Simulation summary

When a N(Si)-Oᵢ pair in Si (lowest-energy configuration for each charge state) is calculated with DD-r2SCAN, the (0/-) level relative to the valence band maximum is 0.94 eV, the d(ET − EV)/dp, 0/-1 level is -17 meV/GPa and the pressure coefficient of the (0/-1) transition level relative to the conduction band, as depth below the CBM is 0 meV/GPa.

When a single N-for-O substitution in amorphous-phase InGaZnO₄ (site: O, original bonds: O–Ga 1.84 Å, O–Ga 1.88 Å, O–Zn 2.03 Å) is calculated with r2SCAN (remark: a learned potential made the glass; not checked against measurements, and a related check on crystals missed; one site in one model), the (+/-) level relative to the valence band maximum is 0.74 eV.

We ran r2SCAN+rVV10 + spin-orbit coupling on an interstitial of Ga within the atomic layer of free-standing single-layer GaTe (remark: the same atoms are lower as another defect; one charge is never the lowest in HSE06 (negative U); such values missed their lab check) and found that its (+/0) level relative to the valence band maximum is 1.08 eV, its (+/0) level's depth below the conduction band minimum is 0.63 eV, its ε(+1/0) − E_vac is -4.33 eV, its (0/-) level relative to the valence band maximum is 1.09 eV, its (0/-) level's depth below the conduction band minimum is 0.62 eV and its ε(0/-1) − E_vac is -4.32 eV.

When the Au(Al) defect in monoclinic ordered In₀.₁₂₅Al₀.₈₇₅N [No. 8] (ordered-alloy cell, site 4b, N coordination number 4, mean interatomic distance to these N atoms 1.90 Å) is calculated with r2SCAN with HSE06 band edges (remark: spin-orbit coupling matters here, and is left out; less sure for a partly filled d or f shell; the host's gap may be too narrow), the (-/2-) level relative to the valence band maximum is 2.88 eV and the (-/2-) level's depth below the conduction band minimum is 1.65 eV.

When the Oᵢ defect in m-HfO₂ (spin magnetic moments of 1 and 0 μB in charge states -1 and -2, respectively) is calculated with HSE06 (remark: one charge is never the lowest (negative U)), the (-/2-) level relative to the valence band maximum is 2.11 eV and the (-/2-) level's depth below the conduction band minimum is 3.61 eV.

We ran HSE06 on intralayer B interstitial in free-standing monolayer 2H-MoS₂ (remark: the same atoms are lower as another defect; such values missed their lab check) and found that its (+/0) level relative to the valence band maximum is 1.18 eV, its (+/0) level's depth below the conduction band minimum is 1.04 eV, its ε(+1/0) − E_vac is -5.20 eV, its (0/-) level relative to the valence band maximum is 1.67 eV, its (0/-) level's depth below the conduction band minimum is 0.55 eV and its ε(0/-1) − E_vac is -4.71 eV.

We ran r2SCAN with HSE06 band edges on W on Ti's site in rutile TiO2 [P42/mnm] (remark: spin-orbit coupling matters here, and is left out; less sure for a partly filled d or f shell; the host's gap is unsure) and found that its (2+/0) level relative to the valence band maximum is 2.89 eV and its (2+/0) level's depth below the conduction band minimum is 0.49 eV.

When C on O's site in β-Ga2O3 [C2/m] (on the O site with 3 Ga neighbours at a mean 1.87 Å, net spin 0 μB at charge 0 and 1 μB at charge -1) is calculated with DD-r2SCAN, the (0/-) level relative to the valence band maximum is 4.17 eV and the (0/-) level's depth below the conduction band minimum is 1.37 eV.

When the Ru(Zr) defect in baddeleyite (O₂Zr) (lowest-energy configuration for each charge state) is calculated with r2SCAN (remark: not checked against measurements), the (0/-) level relative to the valence band maximum is 2.25 eV, the d(ET − EV)/dp, 0/-1 level is 16 meV/GPa and the pressure coefficient of the (0/-1) transition level relative to the conduction band, as depth below the CBM is -15 meV/GPa.

When a Hᵢ-Oᵢ pair in hexagonal La₂O₃ [No. 164] (lowest-energy configuration for each charge state) is calculated with HSE06 (remark: not checked against measurements), the (+/-) level relative to the valence band maximum is 1.83 eV, the d(ET − EV)/dp, +1/-1 level is 15 meV/GPa and the pressure coefficient of the (+1/-1) transition level relative to the conduction band, as depth below the CBM is -9 meV/GPa.

When the Ge(Ba) defect in tetragonal perovskite BaO₃Ti is calculated with DD-RSH-CAM (remark: the perfect host is probably unstable at 0 K; a charge may not be stable), the (2+/+) level relative to the valence band maximum is 2.42 eV, the (2+/+) level's depth below the conduction band minimum is 1.93 eV, the (+/0) level relative to the valence band maximum is 2.49 eV and the (+/0) level's depth below the conduction band minimum is 1.86 eV.

We ran G₀W₀@r2SCAN + r2SCAN+rVV10 relaxation energies on the C(Al) defect in cubic ordered In₀.₇₅Al₀.₂₅As [No. 215] (alloy with ordered site occupancies) (remark: spin-orbit coupling matters here, and is left out; not converged with the cell's size; not checked against measurements) and found that its (+/0) level relative to the valence band maximum is 1.15 eV.

When Cu on Si's site in alpha-quartz SiO2 [P3221] is calculated with DD-RSH-CAM (remark: less sure for a partly filled d or f shell; the host's gap may be too wide; this method missed its lab check), the (0/-) level relative to the valence band maximum is 3.72 eV, the (0/-) level's depth below the conduction band minimum is 7.20 eV, the (-/2-) level relative to the valence band maximum is 6.02 eV and the (-/2-) level's depth below the conduction band minimum is 4.91 eV.

When Ti_W in free-standing monolayer 2H-WS₂ is calculated with r2SCAN+rVV10 (remark: such values missed their lab check), the (0/-) level relative to the valence band maximum is 0.71 eV, the (0/-) level's depth below the conduction band minimum is 1.27 eV, the ε(0/-1) − E_vac is -5.25 eV, the (-/2-) level relative to the valence band maximum is 1.80 eV, the (-/2-) level's depth below the conduction band minimum is 0.17 eV and the ε(-1/-2) − E_vac is -4.15 eV.

We ran HSE06 on in-plane C_Se + V_Se pair in a suspended 2H-WSe₂ monolayer (remark: such values missed their lab check) and found that its (-/2-) level relative to the valence band maximum is 2.13 eV, its (-/2-) level's depth below the conduction band minimum is -0.05 eV and its ε(-1/-2) − E_vac is -3.35 eV.

When a vacancy of O in HfZrO4 [Pc] (on the O site with 2 Hf + 2 Zr neighbours at a mean 2.19 Å, net spin 1 μB at charge -1 and 0 μB at charge -2) is calculated with HSE06, the (-/2-) level relative to the valence band maximum is 5.29 eV and the (-/2-) level's depth below the conduction band minimum is 0.33 eV.